Calculations on the 13 O atoms (those within 4 Å of the defect) at an O vacancy holding one H (charge +1; as H on metal; the missing O was bonded to 1 Ga and 2 Zn; nearest metals Ga at 1.8 Å, Zn at 2.0 Å, Zn at 2.3 Å, Zn at 2.9 Å and Zn at 3.2 Å) in In-Ga-Zn oxide (amorphous, 5:1:3 metal atomic ratio) with r2SCAN (remark: not checked against measurements; a learned potential made the glass; without the cell's charged background, about 0.2 eV higher per unit of positive charge) yield a mean initial-state O 1s binding-energy shift (relative to the same atoms without the defect) of 0.15 eV.
Calculations on the gas-phase dissociation LaCl2(NHMe) → LaCl2 + NHMe with B2GP-PLYP-D3(BJ)//ωB97X-D3(BJ) (remark: not checked against measurements) yield a bond dissociation energy at 0 K of 3.89 eV.
With rev-vdW-DF2 on r2SCAN+rVV10 geometries, we obtain for the reaction Si-O + H2 → Si-H + H-O of one molecule with one Si-O bond in fluorine-doped silicate glass (SiOF) with 7 at% F (Si36F8O68 supercell) (at one 1.62 Å bond picked as typical, with the attacked Si bonded to 4 O, and the leaving O to 2 Si at an angle of 142° to the bond) (remark: the same calculation in r2SCAN+rVV10 missed its lab check on reaction energies; the glass is a bond-switching model) a reaction energy (from the free gas and the empty glass, negative if favourable) of 1.17 eV.
With RPBE-D3//r2SCAN+rVV10, we obtain for N2H4/Si(100)-(2×1)-F (one F bonded to each dimer atom) (coverage 0.85 per nm², intact) (remark: not checked against measurements) an adsorption energy (negative if bound) of -0.57 eV.
With PBEsol, we obtain for Ge transport along the Σ7 symmetric tilt grain boundary of fcc Al (boundary plane (321), tilt axis [-111]) (remark: the same calculation in r2SCAN missed its lab check) an energy of the substitutional Ge above the most stable state of Ge there of 0.00 eV, an energy of the pair of substitutional Ge and a vacancy on Al sites above the most stable state of Ge there of 0.32 eV and an energy of the Ge interstitial or interstitialcy above the most stable state of Ge there of 0.24 eV.
With optB86b-vdW on r2SCAN geometries, we obtain for vacancy-assisted Mn migration in WC (tungsten carbide) (space group No. 187) (on W's site, paired with a vacancy of W) (remark: not checked against measurements; activation energies built on it missed their lab check) a migration barrier (within the (001) plane) of 3.84 eV, a upper bound on the migration barrier (in all three dimensions) of 4.15 eV and a top of the highest hop in which the guest moves (above the lowest guest-vacancy pair) of 3.00 eV.
With HSE06, we obtain for the point defect C_Ti in rhombohedral barium titanate (space group No. 160) a distance from the C atom to its nearest neighbour, O (charge +4) of 1.29 Å, a displacement of the C atom from the lattice site (charge +4) of 0.90 Å, a distance from the C atom to its nearest neighbour, O (charge +3) of 1.28 Å, a displacement of the C atom from the lattice site (charge +3) of 0.86 Å, a distance from the C atom to its nearest neighbour, O (charge 0) of 1.28 Å and a displacement of the C atom from the lattice site (charge 0) of 0.98 Å.
With r2SCAN+rVV10, we obtain for Mo(CO)6 adsorbed on bare W(110) (1.13 nm² cell) (remark: the adsorbed molecule has a nearly broken bond) a change in the cell's dipole moment on adsorption (positive if its positive end points outward) of -0.14 e Å, a change in work function on adsorption of 0.21 eV, a zero-point correction to the adsorption energy of -0.10 eV and a harmonic entropy of adsorption (250 °C, 1 bar) of -229 J/(mol K).
With HSE06 on r2SCAN geometries, we obtain for an In atom (neighbours O at 2.08, 2.15, 2.15, 2.27 and 2.55 Å; nearest metal Zn at 3.13 Å; 2.15 Å from the defect) with the most spin in its sphere at an O vacancy (charge +1; the missing O was bonded to 2 In and 2 Ga; nearest metals In at 2.1 Å, Ga at 2.3 Å, In at 2.3 Å, Ga at 2.4 Å and In at 3.0 Å) in In-Ga-Zn oxide (amorphous, 3:2:1 metal atomic ratio) (remark: a learned potential made the glass; it may ionize in a larger cell; this form is never the stable one in HSE06) a net s spin on the atom (in its PAW sphere) of 0.134 electrons, a net p spin on the atom (in its PAW sphere) of 0.055 electrons and a net d spin on the atom (in its PAW sphere) of 0.005 electrons.
With ωB97X-D3(BJ), we obtain for gaseous GeO(OH)⁺ (singlet, cation of: hydroxooxogermanium) a harmonic wavenumber (mode 1 of 6 in ascending order) of 186 cm-1, a harmonic wavenumber (mode 2 of 6 in ascending order) of 202 cm-1, a harmonic wavenumber (mode 3 of 6 in ascending order) of 783 cm-1, a harmonic wavenumber (mode 4 of 6 in ascending order) of 892 cm-1, a harmonic wavenumber (mode 5 of 6 in ascending order) of 1108 cm-1 and a harmonic wavenumber (mode 6 of 6 in ascending order) of 3722 cm-1.
Calculations on the reaction [C4H9S]* + MoCl5 → Cl* + [C4H9S]MoCl4 at a full inhibitor layer of butanethiol (bound by BuSH + OH* → C4H9S* + H2O; 4.1 per nm²) on amorphous WO3 surface bearing 4.1 OH groups per square nanometer, a model of the native oxide on W metal (1.46 nm² cell) with r2SCAN+rVV10 (remark: an unconfirmed saddle; one patch of a glass that a learned potential made) yield a reacting Mo-S distance at the transition state of 2.86 Å, a reacting Cl-W distance at the transition state of 2.74 Å and a reacting Mo-Cl distance at the transition state of 2.63 Å.
With RPBE on r2SCAN geometries, we obtain for interstitial Co in Ta2N (space group P-31m) (remark: not checked against measurements) a solution energy (against bulk Co) of 3.54 eV.